Computed values

* LiNiAsH (P-6m2, hexagonal): r²SCAN mean atomic volume 11.3 Å³ per atom
* K2HfF6 (potassium hafnium fluoride) (Fm-3m, cubic): HSE06 net magnetic moment μ 0.00 μB per atom